## IrRu [P4/mmm], (110) face, 5.7-Å-thick slab
PBEsol results
density of states within about 0.2 eV of the Fermi level: 1.369 states/eV per atom

## SnMn3, (0001) thin film, ca. 8 Å thick, outermost manganese exchanged for nickel
vdW-DF-C09 results
work function: 4.54 eV